{"compound": "[Cu(C2H7NO)2(H2O)2]2+ cation in aqueous media", "system": "octahedral, doublet, ligand bound by 2 alcohol OH and 2 amine N, protonated at coordinated alcohol O ×2; ligand, in any protonation state: ethanolamine", "method": "B3LYP-D4/C-PCM with 12 explicit outer waters", "mean bond length from Cu to the ligand's amine N [Å]": 2.010, "mean bond length from Cu to the ligand's alcohol OH [Å]": 2.265, "mean bond length from Cu to water [Å]": 2.232, "number of hydrogen bonds donated to the outer waters": 9, "number of hydrogen bonds accepted from the outer waters": 2}